Calculated properties

Crystal & Space group & Theory & Result \\
\hline
Al1 C6 Ga1 Ta3 Ti4 & P2/m & r²SCAN & ρ 8.41 g/cm3; formation energy with respect to competing phases 42 meV per atom; cohesion energy 7.10 eV atom⁻¹; Fermi-level density of states 0.34 per eV per atom \\
tungsten pentafluoride (WF₅) & P1̄ & r2SCAN+rVV10 & ρ 5.84 g/cm3; cohesion energy 4.87 eV atom⁻¹ \\